{"compound": "otherwise hydrogen-terminated Si(110) surface", "system": "reaction SbH3(g) → SbH2* + H* (dissociative adsorption) at two bonded surface atoms (bare Si and bare Si), 1.25 nm² cell", "method": "transition-state theory on HSE06-D3(BJ)//r2SCAN+rVV10 with a CCSD(T) cluster correction", "remark": "r2SCAN+rVV10 missed its lab check on barriers", "common logarithm of the rate constant in s⁻¹ for the adsorbed reactant to cross the barrier at 800 °C": 11.3, "common logarithm of the rate constant in s⁻¹ for the adsorbed reactant to cross the barrier at 1000 °C": 11.4}
{"compound": "otherwise Cl-covered Si(001)-2×1", "system": "reaction CH3* + H* → CH4(g) (recombinative desorption) at the two atoms of one dimer (Ge-CH3 and Ge-H), 2.36 nm² cell", "method": "transition-state theory on RPBE//r2SCAN+rVV10", "remark": "r2SCAN+rVV10 missed its lab check on barriers", "log10 of the first-order rate constant for barrier crossing in 1/s at 400 °C": -2.6, "log10 of the first-order rate constant for barrier crossing in 1/s at 600 °C": 1.2, "log10 of the first-order rate constant for barrier crossing in 1/s at 800 °C": 3.5, "log10 of the first-order rate constant for barrier crossing in 1/s at 1000 °C": 5.2}